[PBE0] orthorhombic Cu2LaBaO4 (space group Pmma): net spin moment = 0.00 μB per atom